Simulation summary

## Ba3P6O6N8 (space group No. 147), (10-10) face, P termination above O
r2SCAN results
specific surface energy: 0.83 J/m^2

## LaCuSb2 (space group P4/nmm), (100) surface, ending in LaCuSb2 over LaCuSb2
r2SCAN+rVV10 results
specific surface energy: 1.05 J/m^2

## MoO3 (molybdic anhydride) (space group No. 161), (11-20) face, half a layer of O termination above half a layer of O and O
r2SCAN results
specific surface energy: 0.61 J/m^2

## Ga2Ca3As4 (space group No. 58), (100) face, half a layer of Ca termination above Ga
r2SCAN results
specific surface energy: 0.61 J/m^2

## Hf3Si (space group No. 221), (111) face, Hf3Si termination above Hf3Si
r2SCAN results
specific surface energy: 1.72 J/m^2

## AlCuSeS (space group No. 9), (010) face, AlSeS termination above Cu
r2SCAN results
specific surface energy: 0.55 J/m^2

## HoSe2 (space group No. 129), (111) face, Ho termination above Se
r2SCAN results
specific surface energy: 0.44 J/m^2

## MoN (molybdenum mononitride) (space group No. 194), (10-11) face, half a layer of Mo termination above Mo and N
r2SCAN results
specific surface energy: 2.14 J/m^2

## Pb3Zr5S (space group No. 193), (0001) face, half a layer of Zr2S termination above Zr3Pb3
r2SCAN results
specific surface energy: 1.32 J/m^2

## Zn13Ba (space group No. 226), (110) face, Zn termination above 2 Zn
r2SCAN results
specific surface energy: 1.16 J/m^2

## θ-CuAl2 (space group I4/mcm), (101) surface, ending in Al over Cu
r2SCAN results
specific surface energy: 1.22 J/m^2

## VTi5C3 (space group No. 12), (110) face, Ti termination above Ti and 2 C
r2SCAN results
specific surface energy: 2.76 J/m^2